{"compound": "Cs2SrSn2S4", "space_group": "C2/m, No. 12", "system": "(110) surface plane, 7.9 Å slab", "method": "LDA", "specific surface energy [J m⁻²]": 0.36}
{"compound": "ordered W0.5Mo0.5", "space_group": "Amm2, No. 38", "system": "(010) surface plane, 8.9 Å slab", "method": "r2SCAN+SOC", "specific surface energy [J m⁻²]": 3.30}
{"compound": "SrCa2Zn3", "space_group": "P4/mmm, No. 123", "system": "(110) surface plane, 7.8 Å slab", "method": "r2SCAN", "specific surface energy [J m⁻²]": 0.70}
{"compound": "Zr3Co2Cu3", "space_group": "P-62m, No. 189", "system": "(10-10) surface plane, 11.3 Å slab", "method": "MACE-MPA-0 (machine-learned potential)", "specific surface energy [J m⁻²]": 2.08}
{"compound": "Ca3N2", "space_group": "P-3m1, No. 164", "system": "(10-11) surface plane, 8.9 Å slab", "method": "PBEsol", "specific surface energy [J m⁻²]": 0.74}
{"compound": "Mg5Ni", "space_group": "P4/mmm, No. 123", "system": "(110) surface plane, 8.8 Å slab", "method": "HISS", "remark": "doubtful: it includes the strain energy of another functional's geometry", "specific surface energy [J m⁻²]": 0.89}
{"compound": "Pd8Cu", "space_group": "I4/mmm, No. 139", "system": "(110) surface plane, 11.5 Å slab", "method": "PET-OMat-S (machine-learned potential)", "specific surface energy [J m⁻²]": 1.45}
{"compound": "RuNi2Cu2", "space_group": "R-3m, No. 166", "system": "(11-20) surface plane, 6.4 Å slab", "method": "rMS-RPBEl", "remark": "doubtful: it includes the strain energy of another functional's geometry", "specific surface energy [J m⁻²]": 2.20}
{"compound": "Li2HgHF6", "space_group": "C2/m", "system": "(100) surface, 11.2 Å film", "method": "PET-MAD-S 1.6 (machine-learned potential)", "specific surface energy [J m⁻²]": 0.26}
{"compound": "SrCo2GeN", "space_group": "Cmcm, No. 63", "system": "(100) surface plane, 3.9 Å slab", "method": "HSE06", "remark": "doubtful: it includes the strain energy of another functional's geometry", "specific surface energy [J m⁻²]": 1.21}
{"compound": "CuZnAs", "space_group": "P-3m1, No. 164", "system": "(0001) surface plane, 7.2 Å slab", "method": "HSE06", "remark": "doubtful: it includes the strain energy of another functional's geometry", "specific surface energy [J m⁻²]": 0.49}
{"compound": "K2HOBr", "space_group": "P21/m, No. 11", "system": "(010) surface plane, 8.4 Å slab", "method": "PBEsol", "specific surface energy [J m⁻²]": 0.26}
{"compound": "CaV2O6", "space_group": "C2/c, No. 15", "system": "(001) surface plane, 11.1 Å slab", "method": "WC", "remark": "doubtful: it includes the strain energy of another functional's geometry", "specific surface energy [J m⁻²]": 0.60}
{"compound": "La5AgZn4", "space_group": "P4/mmm", "system": "(110) surface, 7.9 Å film", "method": "PET-OMat-S (machine-learned potential)", "remark": "doubtful: the cells may differ in a second way, such as a distortion that only some of them made, so their differences needn't come from the stated change", "specific surface energy [J m⁻²]": 0.68}
{"compound": "PdCuGa", "space_group": "I4mm, No. 107", "system": "(100) surface plane, 4.6 Å slab", "method": "WC", "specific surface energy [J m⁻²]": 1.73}
{"compound": "TiWN", "space_group": "I41md", "system": "(110) surface, 7.4 Å film", "method": "LDA", "remark": "doubtful: it includes the strain energy of another functional's geometry", "specific surface energy [J m⁻²]": 3.33}
{"compound": "Ti5IrGa2", "space_group": "I4/mmm, No. 139", "system": "(100) surface plane, 6.8 Å slab", "method": "r2SCAN", "specific surface energy [J m⁻²]": 1.95}
{"compound": "Nb4N5", "space_group": "I4/m, No. 87", "system": "(110) surface plane, 9.7 Å slab", "method": "PBEsol", "specific surface energy [J m⁻²]": 2.46}
{"compound": "BiBO3", "space_group": "P21/c, No. 14", "system": "(100) surface plane, 12.4 Å slab", "method": "MS-PBEl", "remark": "doubtful: it includes the strain energy of another functional's geometry", "specific surface energy [J m⁻²]": 0.16}
{"compound": "Ta2MoSi2", "space_group": "P4/mbm, No. 127", "system": "(100) surface plane, 13.1 Å slab", "method": "MACE-MPA-0 (machine-learned potential)", "specific surface energy [J m⁻²]": 2.54}
{"compound": "Sc4Ru2ZnGa", "space_group": "R-3m", "system": "(11-20) surface, 6.9 Å film", "method": "PBEsol", "specific surface energy [J m⁻²]": 1.60}
{"compound": "Ag2SnSe2Te", "space_group": "Cmc21, No. 36", "system": "(010) surface plane, 3.8 Å slab", "method": "HSE06", "specific surface energy [J m⁻²]": 0.19}
{"compound": "V4NiGa", "space_group": "Cmmm, No. 65", "system": "(100) surface plane, 7.8 Å slab", "method": "HISS", "remark": "doubtful: it includes the strain energy of another functional's geometry", "specific surface energy [J m⁻²]": 2.59}
{"compound": "Zr2CoGe", "space_group": "P21/m, No. 11", "system": "(001) surface plane, 20.6 Å slab", "method": "r2SCAN+rVV10", "specific surface energy [J m⁻²]": 2.02}
{"compound": "MgZrSb2", "space_group": "P-3m1, No. 164", "system": "(10-10) surface plane, 3.5 Å slab", "method": "LDA", "remark": "doubtful: it includes the strain energy of another functional's geometry", "specific surface energy [J m⁻²]": 1.12}
{"compound": "In2TeMoO8", "space_group": "Cmmm", "system": "(010) surface, 3.5 Å film", "method": "SevenNet-l3i5 (machine-learned potential)", "specific surface energy [J m⁻²]": 0.65}
{"compound": "Pt", "space_group": "I4/mmm", "system": "(110) surface, 21.3 Å film", "method": "r2SCAN", "specific surface energy [J m⁻²]": 1.61, "experimental value": "Pt (Fm-3m): mean surface energy = 2.28 J/m² (polycrystal)"}
{"compound": "ordered In0.2Ga0.8P", "space_group": "R3m, No. 160", "system": "(11-20) surface plane, 7.8 Å slab", "method": "PBEsol", "specific surface energy [J m⁻²]": 0.78}
{"compound": "V7Co", "space_group": "I4/mmm", "system": "(100) surface, 4.1 Å film", "method": "MACE-MPA-0 (machine-learned potential)", "specific surface energy [J m⁻²]": 2.27}
{"compound": "MoFe4", "space_group": "I4/m", "system": "(110) surface, 13.5 Å film", "method": "r2SCAN", "remark": "doubtful: it includes the strain energy of another functional's geometry", "specific surface energy [J m⁻²]": 2.83}
{"compound": "BaAuSn3", "space_group": "I4mm", "system": "(100) surface, 5.0 Å film", "method": "HSE06", "remark": "doubtful: it includes the strain energy of another functional's geometry", "specific surface energy [J m⁻²]": 0.51}
{"compound": "CaLaAsSe", "space_group": "R3m, No. 160", "system": "(11-20) surface plane, 6.4 Å slab", "method": "optB88-vdW", "remark": "doubtful: it includes the strain energy of another functional's geometry", "specific surface energy [J m⁻²]": 1.21}